Simulation summary

otherwise H-covered Si(001)-2×1, reaction GeH3* + H* → GeH2* + H2(g) (elimination from an adsorbed fragment; the group's H leaves with the other site's H, and its Ge atom bonds to that site) at the two atoms of one dimer (Si-GeH3 and Si-H), 2.36 nm² cell / transition-state theory on HSE06-D3(BJ)//r2SCAN+rVV10 with a ωB97M-V cluster correction (remark: not checked against measurements; a lower path may exist; the saddle may be that of another motion) / lg(k/s⁻¹) at 400 °C: -5.8 / lg(k/s⁻¹) at 600 °C: -1.0 / lg(k/s⁻¹) at 800 °C: 2.1 / lg(k/s⁻¹) at 1000 °C: 4.2
single Cu adatom on one pseudomorphic layer of Ru grown on Ir(111) / RPBE (remark: not checked against measurements; the added element's arrangement is assumed) / surface migration energy by the hopping mechanism, easiest direction: 0.110 eV
NH2/NH-terminated β-Si3N4(0001) (6.0 NH2 nm⁻², 6.0 NH nm⁻²), band of the antisymmetric N-H stretch of weakly hydrogen-bonded NH2 bonded to Si (2 modes per cell) at the reacting site before the step N-H* + SiMe2(NMe2)2 → N-SiMe(NMe2)2* + CH4, cell area 1.5 nm² / r2SCAN+rVV10 (remark: such values missed their lab check in r2SCAN+rVV10) / intensity-weighted band centre (harmonic): 3601 cm-1 / harmonic frequency with H replaced by D: 2654 cm-1
lutetium and niobium co-doped Hf0.5Zr0.5O2, monoclinic P21/c polymorph, 12.5% and 12.5% of cation sites respectively, unstressed, disorder represented by a single Hf12Zr12Lu4Nb4O64 quasirandom cell / HSE06 (remark: not checked against measurements) / smallest of the three pseudocubic lattice parameters: 5.141 Å / pseudocubic lattice parameter b_pc, with a_pc ≤ b_pc ≤ c_pc: 5.188 Å / largest of the three pseudocubic cell lengths: 5.323 Å
pyridine adsorbed on hydroxylated bixbyite In2O3(111), with 3.4 bridging OH per nm², associative (non-dissociative) adsorption at 0.56 nm⁻² / HSE06-D3//r2SCAN+rVV10 (remark: not checked against measurements) / adsorption energy E_ads (negative = exothermic): -1.17 eV
outward hopping of atomic O at the Rh(111) facet, 1.8 oxygen atoms per square nanometer, reaching the best surface site from the best buried site no deeper than 2.15 Å / BEEF-vdW on rescaled rev-vdW-DF2 geometries / overall energy barrier without zero-point correction: 0.41 eV
a-InGaZnO (In:Ga:Zn = 5:1:3), In atom (bonded to 5 O; 3.67 Å from the defect) at an O vacancy holding one H (charge +1; as H on metal; the missing O was bonded to 3 In and 1 Zn; nearest metals In at 2.0 Å, In at 2.2 Å, Zn at 2.2 Å, In at 2.7 Å and In at 3.5 Å) / r2SCAN (remark: not checked against measurements; a learned potential made the glass; without the cell's charged background, about 0.2 eV higher per unit of positive charge; with the core hole its sign may differ) / initial-state ΔBE(In 1s) vs. the In mean in the defect-free film: -0.26 eV / initial-state contribution to the In 1s binding energy shift, referenced to the same atom with no defect present: -0.07 eV
gas-phase reaction GeH2(thf) → GeH2 + THF, thf: tetrahydrofuran / a collision-limit estimate on ωB97M(2)//PBE0-D3(BJ) (remark: not checked against measurements) / upper-limit estimate of log10(k_∞ / s⁻¹) at T = 200 °C: 8.2 / upper-limit estimate of log10(k_∞ / s⁻¹) at T = 300 °C: 9.7 / upper-limit estimate of log10(k_∞ / s⁻¹) at T = 400 °C: 10.7
the reaction Al(N(CH3)2)2(Cp)* → Al(N(CH3)2)(Cp)* + N(CH3)2* on Al-terminated γ-TiAl(110) / harmonic transition-state theory on rev-vdW-DF2 (remark: this method missed its lab check on barriers) / log10 of the forward rate constant in s⁻¹ at 200 °C: 9.4 / log10 of the forward rate constant in s⁻¹ at 300 °C: 10.1 / log10 of the forward rate constant in s⁻¹ at 400 °C: 10.6 / log10 of the reverse rate constant in s⁻¹ at 300 °C, per site at unit coverages: 5.8 / log10 of the reaction probability per gas-surface collision at 300 °C: 0.0
amorphous HfO2 with 6.7 OH per nm², reaction O-H* + HfCp(NMe2)3 → O-Hf(C5H5)(NMe2)2* + HNMe2 (HfCp(NMe2)3 = (cyclopentadienyl)tris(dimethylamido)hafnium) at a full inhibitor layer of ethanethiol (bound by EtSH + OH* → C2H5S* + H2O; 3.3 per nm²), 1.19 nm² cell / r2SCAN+rVV10 (remark: a surface atom is drawn up, over an unknown barrier; an unconfirmed saddle; one patch of a glass that a learned potential made) / transition-state H–N distance (reacting atoms): 1.47 Å / transition-state Hf–O distance (reacting atoms): 2.31 Å / transition-state O–H distance (reacting atoms): 1.09 Å / transition-state Hf–N distance (reacting atoms): 2.21 Å
ion-pair dissociation channel e⁻ + Ge(O)H2 → GeH2⁺ + O⁻ + e⁻ (gas phase, cation as loosely bound fragments) / CCSD(T)//ωB97X-D3(BJ) (remark: not checked against measurements) / 0 K thermochemical threshold energy: 12.12 eV
appearance of F⁺ from gaseous TiF3Cl under electron impact (co-products: TiF2Cl + 2 e⁻) / CCSD(T)//ωB97X-D3(BJ) (remark: not checked against measurements; some of this molecule's thresholds have a large triples correction) / 0 K thermochemical threshold energy: 22.99 eV
two-atom system of uncharged C and Cr in free space, b = 0 trajectory on the lowest electronic state found, as a function of relative translational energy / scalar-relativistic CCSD(T) (remark: not checked against measurements) / classical turning point at 1000 eV: 0.3306 Å / classical turning point at 3000 eV: 0.2033 Å
Pt, Si substitutional (SiPt) / RPBE (remark: the same calculation in PBEsol missed its lab check) / trace of the relaxation volume tensor: -3.0 Å3 / slope of the defect formation energy versus biaxial strain in the (111) plane (tensile positive): 32 meV/% / dE_f/dε (uniaxial stress ∥ [100], tensile ε > 0): 7 meV/%
the reaction CCCHCHCHO* → CCCHCCHO* + H* on Cu(111) / optB88-vdW//rev-vdW-DF2 (remark: not checked against measurements) / Δ_rE for separately adsorbed species: 0.45 eV
SiH3OH on the Si-terminated (110) surface of Mo3Si / detailed balance with unit sticking on RPBE//rev-vdW-DF2 (remark: the same calculation in rev-vdW-DF2 missed its lab check on binding energies) / log10 of the desorption rate constant in s⁻¹ at 200 °C: 7.8 / log10 of the desorption rate constant in s⁻¹ at 300 °C: 9.5 / log10 of the desorption rate constant in s⁻¹ at 400 °C: 10.7
wurtzite BeO (space group P63mc), P on O's site, charge -1, no free-carrier scattering, averaged over directions / r2SCAN + T-matrix and Boltzmann transport (remark: this method missed its lab check on dopants that give free carriers; the defect's scattering is probably a little low; the change in the bonds probably reaches beyond the atoms calculated) / critical defect concentration for a 10% drop in κ_L at room temperature: 7.8e+18 cm^-3 / critical defect concentration for a 50% drop in κ_L at room temperature: 9.8e+19 cm^-3
initially bare Al(111), after adsorbing 7.3 S per nm², 0.83 nm² cell / r2SCAN+rVV10 (remark: a rebuilt layer, which a real surface needn't reach) / mean net atomic charge (Bader) of added S with 3 Al neighbours: -1.61 e / ⟨d(S–Al)⟩ for added S bonded to 3 Al: 2.324 Å
the gas-phase reaction Cr(C2Me2)(CO)5 → Cr(CO)5 + butyne, C2Me2: 2-butyne, butyne: 2-butyne / ωB97M-V//PBE0-D3(BJ) (remark: this method missed its lab check) / enthalpy of bond dissociation at 298 K: 96.2 kJ/mol / ΔG_r at 298 K and 1 bar: 46 kJ/mol / ΔG_r at 500 K and 1 bar: 12 kJ/mol / ΔG_r at 700 K and 1 bar: -22 kJ/mol
amorphous SiO2 with a surface OH density of 4.1 nm⁻², band of the Si-O stretch of OH bonded to Si (mixed with the motion of the slab's own bonds; the higher in wavenumber of 2 such; one mode per cell) at the reacting site before the step O-H* + SiHCl3 → O-SiHCl2* + HCl, cell area 1.5 nm² / PBEsol (remark: not checked against measurements; one small patch, and a learned potential made the glass) / IR intensity per cell from the dynamic dipole normal to the surface: 52 km/mol
a-InGaZnO (In:Ga:Zn = 1:2:1), O atom (neighbours Ga at 1.83 Å (which has 4 O), Ga at 1.85 Å (4 O), In at 2.32 Å (6 O)), defect-free, melt-quenched sample 4, broadened by 1 eV, energy scale aligned to the experimental peak of ZnO / LAK with a full core hole on r2SCAN geometries (remark: such values missed their lab check; a learned potential made the glass) / oxygen K-edge XAS onset (0.25 Mb cross-section threshold): 532.32 eV / spectral centroid E_c of the oxygen K-edge absorption in the range 528 to 548 eV: 538.33 eV / energy of the 1st of 3 peaks in the oxygen K-edge X-ray absorption spectrum: 533.9 eV / position of the 2nd of 3 oxygen K-edge absorption peaks: 536.0 eV / energy position of peak 3 of 3 in the O K-edge absorption spectrum: 541.0 eV
CH3CH2CH2CH2 adsorbed on the Co/Si-terminated CoSi2(110) surface / RPBE//rev-vdW-DF2 (remark: the same calculation in rev-vdW-DF2 missed its lab check) / E_form using CH4 gas and H2 gas as references: 3.06 eV
free-standing wz-ZnO(11-20) (bulk space group P6_3mc, thickness of 10 cation layers), 1 H2O(ads) per side per cell, cell area 29 Å² / r2SCAN on r2SCAN+rVV10 geometries (remark: the same calculation in r2SCAN+rVV10 missed its lab check) / γ_surf (mean of both faces, relative to the crystal and free H2O at 0 K): 0.45 J m⁻² / binding energy per adsorbed H2O relative to the pristine film (negative for favorable binding): -1.292 eV
Li and B co-doped wurtzite ZnO (16.7% and 16.7% of cation sites, respectively), single-domain, fully relaxed Zn32Li8B8O48 supercell, one special quasi-random structure / LDA (remark: not checked against measurements) / piezoelectric stress coefficient e33: 1.20 C m⁻² / piezoelectric stress coefficient e31: -0.52 C m⁻² / piezoelectric stress coefficient e15: -0.39 C m⁻² / e31,f: -1.15 C m⁻²